DFT results

At the transition-state theory on r²SCAN+rVV10 level, the reaction O-H* + Ru(EtCp)2 → O-Ru(EtCp)* + EtCpH (Ru(EtCp)2 = bis(ethylcyclopentadienyl)ruthenium) at a full inhibitor layer of (dimethylamino)trimethylsilane (bound by SiMe3(NMe2) + H* → SiC3H9* + C2H7N; 2.5 per nm²), less one molecule per cell, on hydroxylated SiO2(101) in the α-cristobalite phase with 4.9 single (Q³) silanol sites per nm² (surface cell area 1.63 nm², p = 10 Pa) (remark: not checked against measurements; the separated products may be too high; with estimated vibrations) shows a k_B T² d ln k_des/dT for the gaseous product at 250 °C of 1.16 eV, a log10(A_des / s⁻¹) for the gaseous product at 250 °C of 17.7 and a log10 of the first-order rate constant for desorption of the gaseous product in s⁻¹ at 250 °C of 6.6. At the transition-state theory on HSE06-D3(BJ)//r²SCAN+rVV10 level, the reaction Ru(tmm)(CO)3 → Ru(tmm)(CO)2* + CO (Ru(tmm)(CO)3 = tricarbonyl(trimethylenemethane)ruthenium) on amorphous Si3N4 with 4.3 F and 4.3 NH per nm² (1.16 nm² cell, gas at 10 Pa) (remark: not checked against measurements; its edge-sharing tetrahedra may be unusually reactive; one patch of a glass that a learned potential made; the slab has a lower form; with estimated vibrations) shows a k_B T² d ln k_des/dT for the gaseous product at 250 °C of 0.17 eV and a log10 of the first-order rate constant for desorption of the gaseous product in s⁻¹ at 250 °C of 11.6.